First-principles data

C2 Ga1 O6 Rb1 [R-3, No. 148]
functional: DFT (LDA)
mean atomic volume: 12.2 Å3/atom

Ge4 Hf1 Sc1 [Pm, No. 6]
functional: DFT (r2SCAN)
mean atomic volume: 18.1 Å3/atom

ordered Zr₂Ge₀.₅Si₀.₅ [I422, No. 97], -3% biaxial strain in the (100) plane
functional: DFT-PBEsol
mean atomic volume: 18.4 Å3/atom

ordered RbLiTe₀.₅Se₀.₅ [Imma, No. 74]
functional: mBEEF
mean atomic volume: 29.7 Å3/atom